DFT results

TASK on r²SCAN geometries gives bulk GaN (P63mc) in which titanium occupies 2.78% of the gallium positions (impurity density 1.2×10²¹ cm⁻³) (periodic neutral dopants, r2SCAN lattice of the undoped material, dopant site symmetry m, SOC not included) (remark: not checked against measurements; another form is close in energy, and other methods may prefer it; dopant states pin the Fermi level, so the carrier count is an estimate) a band centre of the lowest spin-majority Ti d band within the conduction band, measured from the valence band maximum of 3.34 eV, a lower edge of the lowest majority-spin Ti d band in the conduction band relative to the VBM of 3.29 eV, an upper edge of the lowest majority-spin Ti d band in the conduction band, above the VBM of 3.39 eV, an electron occupancy of the lowest spin-up (majority) Ti d level in the conduction band of 94 % and a Ti character of the lowest majority spin Ti d-derived conduction-band level of 83 %.